Computed values

Crystal & Case & Functional & Remark & Transition level ε(0/-) measured from the VBM [eV] & Transition level ε(0/-) measured down from the CBM [eV] \\
\hline
half-Heusler DyPdBi & tin substituting for bismuth & HSE06 & 4f levels left out & 0.00 & 0.24 \\